Simulation summary

* hydrogen in copper with 8 ppm of titanium at 160°C: PBE with harmonic transition-state theory and trapping log10 of the apparent D in m²/s -10.49, log10 of the permeability in mol/(m s Pa^½) -16.17